r2SCAN+rVV10 with HSE06 band edges gives the Pna2_1 BeSiN2 (010)/P-3m1 BaMg2Sb2 (10-11) heterointerface a hole barrier from BeSiN2 into BaMg2Sb2 of -2.41 eV and an electron barrier from BaMg2Sb2 into BeSiN2 of 2.92 eV.
r2SCAN+rVV10 with HSE06 band edges predicts that the Pna2_1 MgSiN2 (010)/Pna2_1 ZnSiN2 (010) heterointerface has a hole barrier from MgSiN2 into ZnSiN2 of -0.223 eV and an electron barrier from ZnSiN2 into MgSiN2 of 0.486 eV.